Simulation summary

α-Al2O3 (R-3c), Pd on Al's site, charge 0, spin 1/2, about C1 symmetry, nucleus: Al with 6 O at 1.85 to 1.98 Å, 2.81 Å from the atom with the most spin; HSE06 hybrid DFT; quadrupole coupling eQVzz/h of ²⁷Al: 1.57 MHz; field-gradient asymmetry η: 0.82; net spin on the atom (in its Voronoi cell): -0.002 electrons; net s spin on the atom (in its PAW sphere): -0.001 electrons; net p spin on the atom (in its PAW sphere): -0.001 electrons; net d spin on the atom (in its PAW sphere): -0.001 electrons
aluminum nitride, complex formed by boron on the aluminum site and oxygen on the nitrogen site, charge 0, spin 1/2, about Cs symmetry, nucleus: Al with 4 N at 1.87 to 1.92 Å, 3.09 Å from the atom with the most spin, mean of 2 alike; DD-PBE0 on HSE06 geometries (remark: the sign means little, as η is near 1); quadrupole coupling eQVzz/h of ²⁷Al: -2.40 MHz